Simulation summary

[DFT (r2SCAN)] tetragonal GaFeCu2 (No. 123): occupation n_4p per Ga atom = 2.7, occupied Ga 4p band centre relative to EF = -4.11 eV
[DFT (r2SCAN)] Ni3TiS4 (P-43m): occupation n_3d per Ni atom = 8.7, occupied Ni 3d band centre relative to EF = -1.97 eV, occupation n_3d per Ti atom = 3.0, occupied Ti 3d band centre relative to EF = -2.81 eV, occupation n_3p per S atom = 4.6, occupied S 3p band centre relative to EF = -3.89 eV
[r2SCAN+rVV10] rhombohedral Pa3NaRb3Se8 (No. 166): occupation n_4p per Rb atom = 6.0, Rb 4p-band center vs. VBM (occupied states) = -12.06 eV, occupation n_6d per Pa atom = 2.4, occupation n_5f per Pa atom = 1.8, Pa 5f-band center vs. VBM (occupied states) = -1.04 eV, occupation n_4p per Se atom = 4.6
[DFT (r2SCAN)] monoclinic Ta4YbNa3O12 (No. 6): occupation n_5d per Yb atom = 0.8, occupied Yb 5d band centre relative to EF = -6.63 eV, occupation n_4f per Yb atom = 13.7, occupied Yb 4f band centre relative to EF = -0.40 eV, occupation n_5d per Ta atom = 2.5, occupied Ta 5d band centre relative to EF = -7.10 eV